rhombohedral bismuth sulphide (Bi$_{2}$S$_{3}$) (R-3c, rhombohedral) (+1.6% [0001] uniaxial strain) was studied in PBEsol, where its calculated direct band gap equals 1.186 eV. Experiment gives Bi2S3 (Pnma) a smallest direct gap of 1.7 eV (electrodeposited film).